With transition-state theory on r2SCAN+rVV10, we obtain for the reaction O-H* + SiHCl3 → O-SiCl3* + H2 on amorphous Al2O3 with 7.2 OH per nm² (1.11 nm² cell, gas at 10 Pa) (remark: this method missed its lab check on sticking probabilities; a higher saddle may lie on the way; includes a surface proton's move; one patch of a glass that a learned potential made; other bonds change too; the slab has a lower form) a log10 of the net rate per site in s⁻¹, ignoring competing reactions (150 °C) of 3.0, a log10 of the net rate per site in s⁻¹, ignoring competing reactions (250 °C) of 2.1, a log10 of the net rate per site in s⁻¹, ignoring competing reactions (350 °C) of 1.6 and a log10 of the net rate per site in s⁻¹, ignoring competing reactions (450 °C) of 1.2.